DFT results

Experimentally, unstrained SiC (3C, F-43m) has a band gap of 2.23 eV (298 K, indirect). 3C-SiC (space group F-43m) (+0.5% biaxial strain in the (111) plane) was studied in HSE06@PBE, where its theoretical VBM–CBM gap equals 2.2 eV.